Simulation summary

When the (120) surface of POBr2F in Pnma is calculated with r²SCAN+rVV10, the E_surf is 0.13 J m-2.
We ran r2SCAN on cubic MgCr₂Se₄ in Fd3̄m and found that its mean atomic volume is 22.0 A^3/atom.
When hexagonal Sr(SH)I in P6₃mc is calculated with diffusion Monte Carlo on cohesion (with LDA's fixed nodes), the diffusion Monte Carlo cohesive energy is 3.57 eV atom⁻¹.
When Ga2SnGeS6 in Fdd2 is calculated with r²SCAN+rVV10, the ΔEf is -0.59 eV atom⁻¹.
We ran r²SCAN+DMFT on the frontier bands at 600 K, paramagnetic on perovskite GdVO₃ and found that its paramagnetic bandgap Eg from DMFT in the frontier-band subspace is 1.81 eV and its lasting local magnetic moment from dynamical mean-field theory for the frontier bands is 2 μB.
When monoclinic Ba₈As₅H in C2 is calculated with r2SCAN, the mass per unit volume is 4.96 g/cm³, the decomposition energy ΔEd (compound minus competing phases) is 14 meV per atom and the energy of cohesion is 3.62 eV atom⁻¹.
We ran r²SCAN+U on orthorhombic CaTi₃O₇ in Pnma and found that its theoretical band gap Eg is 3.56 eV.
We ran r²SCAN+rVV10 on a (001) slab of orthorhombic Tl₄SI₂ in Pbam and found that its E_surf is 0.22 J m-2.
We ran r2SCAN on the (131) surface of CrB-type VB in Cmcm and found that its WF is 3.79 eV.
When orthorhombic Ti₃O₃N₂ in Cmcm is calculated with HSE06, the ΔEf is -2.50 eV atom⁻¹.
We ran r2SCAN on the (11-2) surface of Ca2Mg(BO3)2 in C2/m and found that its E_surf is 0.67 J m-2.
We ran r2SCAN on monoclinic YScSi₂O₇ in P2/c and found that its incompressibility is 161 GPa.